formula, symmetry, system, theory, remark, result
Zr₄FeNi, I422, -, hybrid DFT (HSE06), -, DOS within ~0.2 eV of E_F 0.708 states/eV per atom; arithmetic mean of the Voigt and Reuss shear moduli 20.63 GPa; Young's modulus (Voigt–Reuss–Hill average) 58.66 GPa; stiffness matrix element C11 165.4 GPa; stiffness matrix element C12 163.5 GPa; stiffness matrix element C13 67.57 GPa
Hf₂CoSi₂, C2/m, (001) plane strained biaxially by +3%, DFT (PBEsol), -, DOS within ~0.2 eV of E_F 0.669 states/eV per atom; strain energy 28.90 meV atom⁻¹; mean biaxial stress (tension positive) 9.739 GPa
Pd4CoNi4, I4/mmm, -, EV93, -, DOS within ~0.2 eV of E_F 1.227 states/eV per atom; spin polarisation near the Fermi level -78.07 %; maximum local spin moment 2.033 Bohr magnetons
InNi2Al, P4/mmm, -, DFT (r2SCAN), -, DOS within ~0.2 eV of E_F 0.442 states/eV per atom; mean carrier speed at the Fermi energy 6.482 10⁵ m/s
Al₄BN₄As, R3m, -, hybrid DFT (HSE06), -, DOS within ~0.2 eV of E_F 0.081 states/eV per atom
Sn₃SeS₃Te₂, P3m1, -, HSE06+D3(BJ), -, DOS within ~0.2 eV of E_F 0.138 states/eV per atom
SrZnO₂, P4/mmm, -, optB88-vdW, -, DOS within ~0.2 eV of E_F 0.074 states/eV per atom; arithmetic mean of the Voigt and Reuss shear moduli 57.81 GPa; Young's modulus (Voigt–Reuss–Hill average) 146.2 GPa; stiffness matrix element C11 210.0 GPa; stiffness matrix element C12 139.5 GPa; stiffness matrix element C13 28.34 GPa
MnP-type ZrTe, Pnma, at 2 GPa, DFT (LDA), -, DOS within ~0.2 eV of E_F 0.425 states/eV per atom
Ta, Im3̄m, -, DFT (LDA), -, DOS within ~0.2 eV of E_F 1.382 states/eV per atom; mean carrier speed at the Fermi energy 5.888 10⁵ m/s
AgAl₄, R3̄m, -1.2% uniaxial strain parallel to [11̄00], DFT (PBEsol), -, "DOS within ~0.2 eV of E_F 0.333 states/eV per atom; strain energy 0.446 meV atom⁻¹; σ (uniaxial, tension positive) -0.862 GPa"
ordered Y₂Si₂.₅Ge₀.₅, C2/m, "under uniaxial strain of +1% in the [001] direction, other dimensions fixed", DFT (r2SCAN), -, "DOS within ~0.2 eV of E_F 0.261 states/eV per atom; strain energy 0.858 meV atom⁻¹; σ (uniaxial, tension positive) 1.247 GPa"
MnAl₂Ge, Cmcm, "+3% equibiaxial strain in (010), other strain components zero", SCAN+rVV10, -, DOS within ~0.2 eV of E_F 0.281 states/eV per atom; spin polarisation near the Fermi level 1.43 %; maximum local spin moment 1.092 Bohr magnetons
Mo₇Ru, Im3̄m, lattice parameters set to V₇Ru values, DFT (r2SCAN), -, DOS within ~0.2 eV of E_F 0.860 states/eV per atom; arithmetic mean of the Voigt and Reuss shear moduli 177.6 GPa; Young's modulus (Voigt–Reuss–Hill average) 477.1 GPa; stiffness matrix element C11 736.3 GPa; stiffness matrix element C12 392.5 GPa; stiffness matrix element C44 181.5 GPa
SmIr₃B, Pm3̄m, (001) plane strained biaxially by +1.5%, TM, -, DOS within ~0.2 eV of E_F 1.705 states/eV per atom; spin polarisation near the Fermi level 68.46 %; maximum local spin moment 5.086 Bohr magnetons
Cr₆IrRh, Pm3̄, (001) plane strained biaxially by +2%, SCAN, -, DOS within ~0.2 eV of E_F 1.433 states/eV per atom
Pt₂Si₃, P6₃/mmc, -, DFT (LDA), -, DOS within ~0.2 eV of E_F 0.292 states/eV per atom
AuPd₂CoSn₂, P3m1, -, DFT (r2SCAN), -, DOS within ~0.2 eV of E_F 0.561 states/eV per atom
Ta₂AlC, P6₃/mmc, at 15 GPa, hybrid DFT (HSE06), -, DOS within ~0.2 eV of E_F 0.242 states/eV per atom
YFe2Ge2, I4/mmm, +2.25% biaxial strain in the (001) plane, MVS, -, DOS within ~0.2 eV of E_F 0.806 states/eV per atom; spin polarisation near the Fermi level -61.14 %; maximum local spin moment 2.544 Bohr magnetons
Ru₃Pt, Imm2, +3% shear deformation between [100] and [010], DFT (PBEsol), -, DOS within ~0.2 eV of E_F 1.054 states/eV per atom; mean carrier speed at the Fermi energy 3.913 10⁵ m/s; strain energy 4.650 meV atom⁻¹; τ 3.646 GPa
UFeS₃, Cmcm, -, EV93, -, DOS within ~0.2 eV of E_F 0.959 states/eV per atom; spin polarisation near the Fermi level 93.54 %; maximum local spin moment 1.939 Bohr magnetons
Pt₄Pd₅, I4/mmm, -, DFT (PBEsol), -, DOS within ~0.2 eV of E_F 1.355 states/eV per atom
UPd₂Sn₃, P6/mmm, -, LDA+SOC, not the ground state, DOS within ~0.2 eV of E_F 1.453 states/eV per atom; maximum local spin moment 2.084 Bohr magnetons; largest magnitude of the atomic orbital moment μ_L 3.417 Bohr magnetons
ZrMo₂Se₄Te₂, Cm, (010) plane strained biaxially by +3%, rVV10, -, DOS within ~0.2 eV of E_F 0.503 states/eV per atom; strain energy 10.71 meV atom⁻¹; mean biaxial stress (tension positive) 2.231 GPa